At the DFT (r2SCAN) level, a neutral missing Cu atom in güggenite (Cu2MgO3) (Cu-rich) shows an unrelaxed defect formation energy of 3.11 eV and a total moment difference (final − initial) of 1 μB.

At the DFT (r2SCAN) level, a neutral missing Ta atom in Li4NbO12Ta3 (R3) (site 3a at 0 0 0.89, Ta-rich) shows an unrelaxed defect formation energy of 20.48 eV and a total moment difference (final − initial) of 1 μB.

At the r2SCAN+rVV10 level, a neutral missing Te atom in BiSbTe3 (P2/m) (site 2n at 0.28 0.5 0.36, Te-rich) shows an unrelaxed defect formation energy of 1.87 eV and a total moment difference (final − initial) of 0.0 μB.

According to r2SCAN+rVV10, a neutral missing O atom in O5Sn2W (P2_1/c) (site 4e at 0.31 0.11 0.65, O-rich) has an unrelaxed defect formation energy of 5.29 eV and a total moment difference (final − initial) of 0.0 μB.

At the DFT (r2SCAN) level, a neutral missing Mo atom in MoO12Y6 (R-3) (Mo-rich) shows an unrelaxed defect formation energy of 18.30 eV and a total moment difference (final − initial) of 0.0 μB.

According to DFT (r2SCAN), a neutral Cu vacancy in γ-Cu3Sn (Fm-3m) (site 8c at 0.25 0.25 0.25, Cu-rich) (remark: Another defect let the crystal relax to a form that is 14 meV per atom lower, so the crystal is unstable at 0 K, and these numbers are for the undistorted form) has an unrelaxed defect formation energy of -0.01 eV and a total moment difference (final − initial) of 0.0 μB.

According to DFT (r2SCAN), a neutral missing Ba atom in Ba3O9Sc4 (R-3m) (site 6c at 0 0 0.42, Ba-rich) has an unrelaxed defect formation energy of 9.21 eV.

According to r2SCAN+rVV10, a neutral missing S atom in As2SSe2 (C2/m) (S-rich) has an unrelaxed defect formation energy of 1.61 eV and a total moment difference (final − initial) of 0.0 μB.

According to DFT (r2SCAN), a neutral missing Si atom in hexagonal Mn5Si3 (P6_3/mcm) (Si-rich) has an unrelaxed defect formation energy of 2.80 eV and a total moment difference (final − initial) of 1.9 μB.

According to DFT (r2SCAN), a neutral Al vacancy in Al4TiO8 (C2/m) (site 4i at 0.46 0 0.29, Al-rich) has an unrelaxed defect formation energy of 13.45 eV and a total moment difference (final − initial) of 3 μB.

At the DFT (r2SCAN) level, a neutral N vacancy in c-Zr3N4 (I-43d) (N-rich) shows an unrelaxed defect formation energy of 3.29 eV.

At the DFT (r2SCAN) level, a neutral missing Mn atom in Au3Mn2Pd7 (Fmmm) (Mn-rich) shows an unrelaxed defect formation energy of 2.52 eV and a total moment difference (final − initial) of 5.1 μB.